Computed values

[r2SCAN] RhIr2RuLa6 (R3), Hf_La (site 2 of 2), 1 in every 18 substituted: substitution energy = 0.50 eV
[PBEsol] SnInO4 (I-4m2), Pb substituting for Sn, 1 in 5: substitution energy = 2.61 eV
[r²SCAN+rVV10] Sn3Pd4Sr2As (P-4m2), Au_Pd (site 3 of 3), 1 in every 16 substituted (remark: doubtful: it includes the strain energy of another functional's geometry): substitution energy = 0.46 eV
[HSE06] ordered In0.875Al0.125As (I-4m2), Cd_In (site 2 of 2), 1 in every 14 substituted (remark: doubtful: it includes the strain energy of another functional's geometry): substitution energy = 1.20 eV
[r²SCAN+rVV10] SnGe2 (I4_1/amd), In_Sn, 1 in every 10 substituted: substitution energy = 0.27 eV
[SevenNet-0+D3(BJ) (machine-learned potential)] PbCaNa2Cl6 (R3), Br_Cl (site 2 of 2), 1 in every 18 substituted: substitution energy = 0.36 eV
[HSE06] WZnAl2 (I-4m2), Mo substituting for W, 1 in 9: substitution energy = -0.79 eV
[PBEsol] ZrOTe (P4/nmm), I_Te, 1 in every 8 substituted (remark: doubtful: it includes the strain energy of another functional's geometry): substitution energy = -0.11 eV
[r2SCAN] Ti2ZnSb3 (P-4m2), In substituting for Zn, 1 in 4: substitution energy = 0.38 eV
[PBEsol+D3(BJ)] Na2CaSnBr6 (R3), Mg substituting for Na (site 2 of 2), 1 in 6: substitution energy = 1.37 eV
[PBEsol] Ga4PdPt3Ba2 (C222), Sn_Ga (site 2 of 3), 1 in every 12 substituted: substitution energy = 0.06 eV
[HSE06] YSrBS4 (P2_1/m), Ge_B, 1 in every 4 substituted: substitution energy = 2.32 eV